DFT results

PBE gives a (100) slab of VTiO₄ (Cmmm) (9.8 Å film) a surface energy of 0.5 J/m².
PBE predicts that V substituting for Sc in rock-salt ScN (Fm-3m) (1 in 16) has a lattice constant a of 4.482 Å, a mean distance from the doped site to its 6 nearest neighbours of 2.163 Å and a change in volume per atom of -1.891 %.
PET-OMAD-S (machine-learned potential) gives Ca4InAuN2 (Amm2) a transverse speed of sound in a polycrystal of 2.253 km/s and an elastic Debye temperature of 274.4 K.
MACE-MPA-0 (machine-learned potential) predicts that CoCuSi2 (Pmc21) (remark: doubtful: it relaxed to a cell whose proportions differ from the given one's by over 8%) has a shear modulus (Hill average) of 56.87 GPa and a Young's modulus (Hill average) of 150.4 GPa.
PBE gives a (001) slab of LiInO₂ (I4₁/amd) (7.0 Å film) (remark: doubtful: it includes the strain energy of another functional's geometry) a surface energy of 0.7 J/m².
LDA predicts that the F_{O} defect in anti-CdCl2-type Cs₂O (under +2% of biaxial strain in the (0001) plane, 25% F) (remark: doubtful: it relaxed to a cell whose proportions differ from the given one's by over 8%) has a net spin moment of the cell of 0.102 μB and a largest spin moment on one atom of 0.001 μB.
PET-OMat-S (machine-learned potential) predicts that a neutral S interstitial in ZrTiS4 (P21/m) (24-atom cell, from the pure elements) has a defect formation energy of 2.0 eV.
PBEsol gives SnSi3 (P-4m2) a density of states within about 0.4 eV of the Fermi level of 0.368 states/eV per atom, a Drude plasma energy (mean over directions) of 9.334 eV, a Drude plasma energy (in the basal plane) of 9.218 eV, a Drude plasma energy (along c) of 9.561 eV, a resistivity times mean free path, ρλ (mean over directions) of 7.330 10⁻¹⁶ Ω m² and a resistivity times mean free path, ρλ (in the basal plane) of 7.517 10⁻¹⁶ Ω m².
r2SCAN gives AlGaO₃ (R3c) a highest zone-centre vibration of the computed cell of 728.7 cm⁻¹ and an energy of mixing from Al2O3 and Ga2O3 in the R-3c structure of 5.397 meV/atom.
SevenNet-0 (machine-learned potential) gives TiNbRu2 (P4/mmm) a volume of 15 Å³ per atom.
LDA predicts that a (112̄0) slab of MoP (P6̄m2) (9.6 Å film) has a work function of 4.8 eV.
LDA (VWN) predicts that a 2D sheet of PdBr₂ (R3̄m) (3 layers) has a density of states within about 0.2 eV of the Fermi level of 1.724 states/eV per atom.
r2SCAN gives the Zn_{Al} defect (next to 8 Al and 4 W) in NbWAl₆ (P4/mmm) (4.17% Zn) a lattice constant a of 3.814 Å, a lattice constant c of 8.400 Å, a mean distance from the doped site to its 12 nearest neighbours of 2.789 Å and a change in volume per atom of -0.268 %.
PBEsol gives La₃PTe₂ (I4/mmm) a lattice constant a of 4.415 Å, a lattice constant c of 18.86 Å, a density of 6.348 g/cm³, a mean distance to the nearest neighbour of 2.998 Å and a shortest distance between two atoms of 2.858 Å.
LDA gives the (110) surface of CoAgAl2 (P4/mmm) (8.2 Å film) a density of states within about 0.2 eV of the Fermi level of 0.498 states/eV per atom and a largest spin moment on one atom of 0.000 μB.
r2SCAN predicts that the Ag_{Zn} defect in Mg₄ZnO₅ (R3̄m) (1 in 4) has a lattice constant a of 2.992 Å, a lattice constant c of 36.75 Å, a mean distance from the doped site to its 6 nearest neighbours of 2.247 Å and a change in volume per atom of 1.686 %.
PBE predicts that the Ta_{Nb} defect in cubic Laves phase NbCr₂ (1 in 8) (remark: doubtful) has a density of states within about 0.4 eV of the Fermi level of 1.021 states/eV per atom.
HSE06 predicts that a (112̄0) slab of AgInAsI (R3m) (8.6 Å film) has an ionization potential of 5.8 eV.
PBEsol+D3(BJ) gives the neutral Sb_{Ga} defect in GaSb (32-atom cell, Sb-rich) (remark: doubtful: it includes the strain energy of another functional's geometry) a defect formation energy of 1.2 eV.
LDA gives a (010) slab of Pb₂Si (Imm2) (6.9 Å film) (remark: doubtful: the cells may differ in a second way, such as a distortion that only some of them made, so their differences needn't come from the stated change) a work function of 3.9 eV.
PBEsol predicts that the (0001) surface of RuCo2 (P-3m1) (12.2 Å film) (remark: not the ground state) has a largest spin moment on one atom of 1.485 μB.
HSEsol gives the (001) surface of rock-salt SrS (Fm-3m) (14.8 Å film) an ionization potential of 5.2 eV.
WC predicts that a 2D sheet of Sc₂Ge₂S₅ has an ionization potential of 6.2 eV.
vdW-DF2 gives a 2D sheet of TiSSe (P3m1) (3 layers) (remark: doubtful) a work function of 5.7 eV.
PBEsol predicts that a (110) slab of MgLiBi (F4̄3m) (4.6 Å film) (remark: doubtful: the cells may differ in a second way, such as a distortion that only some of them made, so their differences needn't come from the stated change) has a surface energy of 0.3 J/m².
r2SCAN+D3(BJ) gives a 2D sheet of tetragonal BaSnF₄ (2 layers) a mean electron mass of 0.44 electron masses.
PBEsol gives the neutral As_{In} defect in InAlPAs (R3m) (28-atom cell) a mean outward shift of the defect site's first shell of neighbours of -0.013 Å and a largest shift of a host atom of 0.098 Å.
r2SCAN predicts that HfScW₂Mo₂ (Imm2) has a density of states within about 0.4 eV of the Fermi level of 0.746 states/eV per atom.
PBEsol predicts that the (001) surface of ZrTiO4 (P2/c) (5.1 Å film) has a mean distance to the nearest neighbour of 1.939 Å, a distance between the film's outermost nuclei of 3.509 Å and a shortest distance between two atoms of 1.901 Å.
RPBE gives Cd₂MgZnTe₄ (P4̄2m) a theoretical band gap of 1.1 eV.
PBEsol predicts that the neutral V_{S} defect in Pb₄SSe₃ (P4/mmm) (32-atom cell, from the pure elements) has a defect formation energy of 2.2 eV.
LDA gives a neutral Cu-on-As antisite in EuCuAs (P63/mmc) (24-atom cell, from the pure elements) a defect formation energy of 2.9 eV.